{"formula": "Rb2Cu2ScS4", "sg": "C2/m", "xc": "DFT (r2SCAN)", "avg. Bader vol. (Rb) [Å^3]": 25.9, "avg. Bader vol. (Cu) [Å^3]": 12.5, "avg. Bader vol. (Sc) [Å^3]": 10.2, "avg. Bader vol. (S) [Å^3]": 27.7}